Computed values

| Formula | Symmetry | Case | Functional | Result |
|---|---|---|---|---|
| SrAcBi$_{6}$ | P4/mmm, tetragonal | - | r2SCAN+rVV10 | formation energy per atom -0.57 eV per atom |
| (012)-oriented CoNi$_{3}$Si$_{4}$ surface | P2$_{1}$/m, monoclinic | spin polarization neglected | RPBE | work function 4.50 eV |
| (211)-oriented antiperovskite La$_{3}$PbC surface | - | - | r2SCAN+rVV10 | γ$_{surf}$ 1.07 J m⁻² |
| (11$\bar{2}$0)-oriented RbGa$_{7}$ surface | R$\bar{3}$m, rhombohedral | - | DFT-r2SCAN | γ$_{surf}$ 0.67 J m⁻² |
| ErCo₃Ni₂ | P6/mmm, #191 | - | DFT-r2SCAN | volume per atom 13.4 Å³/atom |
| (001)-oriented YMnB surface | P4/nmm, tetragonal | - | the study of adsorption in BEEF-vdW (on RPBE's structures) | BEEF-vdW error estimate for E$_{ads}$(O) 0.35 eV |
| Zr$_{3}$PbO | Cmcm, orthorhombic | - | DFT-r2SCAN | rigidity modulus 43 GPa; Young's modulus 117 GPa |
| Ta2Nb2Ru | R-3m | (11-20) surface | DFT-r2SCAN | non-dissociative H$_{2}$O adsorption energy with the r2SCAN functional -0.85 eV |
| inverse perovskite Sc$_{3}$AlN | - | - | RPA on RPBE's orbitals, for r2SCAN's lowest face | surface energy γ (RPA) 1.60 J m⁻² |
| Hf$_{15}$Ti$_{16}$CoAl$_{16}$ | P$\bar{3}$m1, trigonal | temperature: 300 | PET-OMat, anharmonic (SCPH), static frequency at 300 K, on a structure that the potential relaxed and DFT didn't | static frequency of the lowest Γ-point optical phonon at 300 K from SCPH with a machine-learned potential 32 cm⁻¹ |
| CoIn3Al8Sb12 | P1 | (32-3) surface | r2SCAN+rVV10 | γ$_{surf}$ 0.71 J m⁻² |
| TlCuHfSe$_{3}$ | Pnma, orthorhombic | - | r2SCAN+rVV10 | bulk modulus 43 GPa |